DFT results

compound, symmetry, experiment, method, result
LuOBr, P4/nmm, -, r2SCAN+rVV10, calculated density 7.74 g cm⁻³; decomposition energy ΔE_d (compound minus competing phases) 13 meV/atom; cohesion energy 6.15 eV per atom
Sn₄RuMg, I4/mcm, -, r2SCAN+rVV10, calculated density 7.77 g cm⁻³; decomposition energy ΔE_d (compound minus competing phases) -32 meV/atom; cohesion energy 3.94 eV per atom; density of states at the Fermi energy 0.22 per eV per atom
Mn₂CuF₆, P1̄, -, r2SCAN+U, calculated density 4.26 g cm⁻³; decomposition energy ΔE_d (compound minus competing phases) 28 meV/atom
δ-Pd2Al3, P-3m1, density 6.132 g/cm³ (X-ray), r2SCAN, calculated density 6.14 g cm⁻³; decomposition energy ΔE_d (compound minus competing phases) -43 meV/atom; cohesion energy 4.60 eV per atom; density of states at the Fermi energy 0.22 per eV per atom
Na3CuC4, R-3m, -, r2SCAN, calculated density 2.08 g cm⁻³; decomposition energy ΔE_d (compound minus competing phases) 260 meV/atom; cohesion energy 4.44 eV per atom
BaGd2O4, Cmcm, -, PBE, calculated density 7.34 g cm⁻³; decomposition energy ΔE_d (compound minus competing phases) 34 meV/atom; cohesion energy 6.28 eV per atom
Ti₄SiB, P4/nbm, -, r2SCAN, calculated density 4.55 g cm⁻³; decomposition energy ΔE_d (compound minus competing phases) 107 meV/atom; cohesion energy 5.50 eV per atom; density of states at the Fermi energy 0.65 per eV per atom
Rb2SrWO5, Cmcm, -, PBEsol, calculated density 5.46 g cm⁻³